DFT results

Q: What does DFT (PBEsol) give for an ultrathin sheet of Cr2BrCl5 (remark: doubtful: the cell and its end members may not have kept one structure)?
A: The energy of mixing from CrCl3 and CrBr3 as such sheets is 1.895 meV/atom.